{"compound": "reactant complex of the gas-phase abstraction Ta((CH3)3CN)(N(CH3)2)3 + CH3 → Ta(CH3C(CH2)(CH3)N)(N(CH3)2)3 + CH4", "system": "total electron spin 1/2", "method": "ωB97M-V//ωB97X-D3(BJ)", "remark": "not checked against measurements", "H − H(separated reactants) at 298 K [kJ/mol]": -5.0}